DFT results

Formula; Symmetry; System; Functional; Remark; Result
TaYGe; P4/nmm, tetragonal; -; AM05; doubtful: the average over energy may be far from the value at the Fermi level itself, and can even change the other way; density of states within about 0.2 eV of the Fermi level 0.987 states/eV per atom
NiBa4; Fdd2, orthorhombic; -; GAM; -; density of states within about 0.2 eV of the Fermi level 0.943 states/eV per atom
Nb2Ag2SeS5; Cm, monoclinic; -; r2SCAN meta-GGA; -; density of states within about 0.2 eV of the Fermi level 0.038 states/eV per atom
Ti2CSb; P63/mmc, hexagonal; -; HSE06 hybrid DFT; -; density of states within about 0.2 eV of the Fermi level 0.526 states/eV per atom
Al4AuNi2; R-3m, rhombohedral; -; HSE06 hybrid DFT; -; density of states within about 0.2 eV of the Fermi level 0.350 states/eV per atom
Ni3Ir3Mo4; P3m1, trigonal; -; r2SCAN meta-GGA; -; "density of states within about 0.2 eV of the Fermi level 0.982 states/eV per atom; spin polarisation near the Fermi level -22.01 %; largest spin moment on one atom 0.610 μB"
Rh3Pu; Pm-3m, cubic; (110) plane strained biaxially by +2%; rVV10; -; "density of states within about 0.2 eV of the Fermi level 4.071 states/eV per atom; mean Fermi velocity 1.077 10⁵ m/s; energy relative to the unstrained cell 11.24 meV/atom; mean in-plane stress, positive in tension 5.523 GPa"
AlNiPt2Co2; C2/m, monoclinic; +3% uniaxial deformation along [001], cell otherwise fixed; r2SCAN meta-GGA; doubtful: the cells may be in different spin or electronic states, so their differences needn't come from the stated change; "density of states within about 0.2 eV of the Fermi level 0.862 states/eV per atom; spin polarisation near the Fermi level -62.68 %; largest spin moment on one atom 1.914 μB"
BiNiAu6; P4/mmm, tetragonal; constrained to the Pd6NiBi lattice; OFR2; -; density of states within about 0.2 eV of the Fermi level 0.354 states/eV per atom
Y2CoNi4Si3; P-4m2; +1% uniaxial strain along [100]; SOGGA; -; "density of states within about 0.2 eV of the Fermi level 0.816 states/eV per atom; spin polarisation near the Fermi level -20.75 %; largest spin moment on one atom 1.531 μB; energy relative to the unstrained cell 0.650 meV/atom; uniaxial stress, positive in tension 1.658 GPa"
VInMgCl6; P312, trigonal; -; MS-B86bl; -; "density of states within about 0.2 eV of the Fermi level 0.455 states/eV per atom; spin polarisation near the Fermi level 99.19 %; largest spin moment on one atom 2.081 μB"
Cr5TiGe2; P-4m2, tetragonal; at a pressure of 12 GPa; GGA-PBEsol; -; density of states within about 0.2 eV of the Fermi level 0.634 states/eV per atom